Simulation summary

monoclinic C₂GeSi₅ in Cm, monoclinic | GGA-PBE | mean distance from the C site to its 4 nearest neighbours: 1.933 Å
monoclinic SiC in Pm, monoclinic | GGA-PBEsol | mean distance from the C site to its 4 nearest neighbours: 1.790 Å
monoclinic TiC₂O₆ in C2, monoclinic | GGA-PBEsol | mean distance from the C site to its 4 nearest neighbours: 1.394 Å
Ge5C in P2/m | GGA-PBEsol | mean distance from the C site to its 4 nearest neighbours: 2.113 Å
monoclinic CSi₁₁ in Cm, monoclinic | GGA-PBE | mean distance from the C site to its 4 nearest neighbours: 2.040 Å
monoclinic CGeSi₁₀ in Cm, monoclinic | r²SCAN | mean distance from the C site to its 4 nearest neighbours: 2.079 Å
monoclinic C₃Si₅ in Pm, monoclinic | r²SCAN | mean distance from the C site to its 4 nearest neighbours: 1.873 Å